At the r2SCAN shifted to the HSE06 gap level, CaCF (C2/m) shows an onset of direct absorption at 1 per μm of 5.31 eV, a computed onset above band gap of 0.25 eV, an onset of direct absorption at 10 per μm of 5.53 eV, a direct absorption at 589 nm of 0.00 per μm and an efficiency of an ideal solar cell 0.5 μm thick by direct absorption of 0.0 %.
At the r2SCAN+U shifted to the HSE06 gap level, RaCrF4 (I4/mcm) shows an onset of direct absorption at 1 per μm of 4.86 eV, a computed onset above band gap of 0.50 eV, an onset of direct absorption at 10 per μm of 6.63 eV, a direct absorption at 589 nm of 0.00 per μm and an efficiency of an ideal solar cell 0.5 μm thick by direct absorption of 0.0 %.
According to r2SCAN shifted to the HSE06 gap, Al6(BO3)5F3 (P63/m) has an onset of direct absorption at 1 per μm of 8.69 eV, a computed onset above band gap of 0.47 eV, an onset of direct absorption at 10 per μm of 9.23 eV, a direct absorption at 589 nm of 0.00 per μm and an efficiency of an ideal solar cell 0.5 μm thick by direct absorption of 0.0 %.
At the r2SCAN shifted to the HSE06 gap level, SmMo2SbO9 (C2/c) (remark: 4f levels left out) shows an onset of direct absorption at 1 per μm of 4.37 eV, a computed onset above band gap of 0.11 eV, an onset of direct absorption at 10 per μm of 4.59 eV, a direct absorption at 589 nm of 0.00 per μm and an efficiency of an ideal solar cell 0.5 μm thick by direct absorption of 0.0 %.